Simulation summary

A surface In atom (bonded to 5 O; 1.5 Å below the adsorbate-free surface's top heavy atom) beside the adsorbed product of the step O-GaEt2* + H2O → O-GaEt(OH)* + C2H6 (earlier: GaEt3 binds at O-H and loses Et as C2H6) on hydroxylated bixbyite In$_{2}$O$_{3}$(111) surface with 3.4 bridging OH groups per nm² (at a coverage of 0.56/nm²) was studied in r²SCAN+rVV10 (remark: the product may have lower forms), where its shortest In–O bond equals 2.09 Å and its distance from In to its farthest bonded O neighbor equals 2.28 Å.